{"compound": "wurtzite ZnO", "space_group": "P63mc, hexagonal", "system": "Mg–Li complex (Mg(Zn)–Li(Zn)), charge 0, spin 1/2, about Cs symmetry, nucleus: Mg with 4 O at 1.93 to 1.97 Å, part of the defect, 3.28 Å from the atom with the most spin", "method": "hybrid DFT (HSE06)", "remark": "the isotropic part lacks core polarization", "²⁵Mg isotropic hyperfine coupling constant [MHz]": 0.18, "b(²⁵Mg) = (A∥ − a)/2 [MHz]": -0.09}
{"compound": "corundum (Al2O3)", "system": "Mg–Mg complex (Mg(Al)–Mg(Al)), charge -1, spin 1/2, about C1 symmetry, nucleus: Mg with 6 O at 1.95 to 2.06 Å, part of the defect, 2.02 Å from the atom with the most spin", "method": "PBEsol on HSE06 geometries", "remark": "the isotropic part lacks core polarization", "²⁵Mg isotropic hyperfine coupling constant [MHz]": 1.42, "b(²⁵Mg) = (A∥ − a)/2 [MHz]": -0.21}
{"compound": "MgO", "space_group": "Fm-3m, cubic", "system": "vacancy–Ti complex (V(O)–Ti(Mg)), charge 0, spin 1, about C4v symmetry, nucleus: Mg with 6 O at 2.09 to 2.11 Å, 3.07 Å from the atom with the most spin, mean of 4 alike", "method": "hybrid DFT (HSE06)", "remark": "the isotropic part lacks core polarization", "²⁵Mg isotropic hyperfine coupling constant [MHz]": -0.34, "b(²⁵Mg) = (A∥ − a)/2 [MHz]": -0.14}
{"compound": "wurtzite AlN", "space_group": "P63mc", "system": "Mg on Al's site next to Mg on Al's site, charge +1, spin 3/2, about C1 symmetry, nucleus: Mg with 4 N at 1.97 to 2.12 Å, part of the defect, 2.09 Å from the atom with the most spin", "method": "PBEsol on HSE06 geometries", "remark": "not a gapped ground state in this method; the isotropic part lacks core polarization", "²⁵Mg isotropic hyperfine coupling constant [MHz]": 2.85, "b(²⁵Mg) = (A∥ − a)/2 [MHz]": 0.42}